r2SCAN+rVV10 predicts that Y6GeTe5 in C2/m has a formation enthalpy of -1.56 eV/atom.

r2SCAN predicts that Ca2NiIrSn4 in Amm2 has a closest Ni–Sn contact distance of 2.66 angstrom, a closest Ir–Sn contact distance of 2.73 angstrom, a closest Ca–Ni contact distance of 3.01 angstrom and a closest Ca–Ir contact distance of 3.03 angstrom.

r2SCAN predicts that LiPd6Bi in P4/mmm has an average volume per atom of 15.8 Å³ per atom.

r2SCAN gives Ni4Zr2HfGe4 in Immm an electronic density of states N(EF) with SO coupling of 0.32 per eV per atom.